Calculated properties

Compound; Case; Functional; Remark; Binding energy (positive if bound) relative to interstitial H 5.8 Å into the Al0.25Ga0.75N (Fermi level at the VBM of Al0.25Ga0.75N) [eV]; Binding energy (positive if bound) relative to interstitial H 5.8 Å into the Al0.25Ga0.75N (Fermi level at mid-gap of Al0.25Ga0.75N) [eV]; Binding energy (positive if bound) relative to interstitial H 5.8 Å into the Al0.25Ga0.75N (Fermi level at the CBM of Al0.25Ga0.75N) [eV]
interfacial N dangling bond backed by two Ga and one Al, with H added, in Si3N4 on the polar faces of Al0.25Ga0.75N; 1.1 Å from the Si3N4/N-face Al0.25Ga0.75N(000-1) interface (interface 2), on the Al0.25Ga0.75N side; hybrid DFT (HSE06); "one site in one model; a lower structure may be missing; not checked against measurements"; 0.85; 2.37; 1.44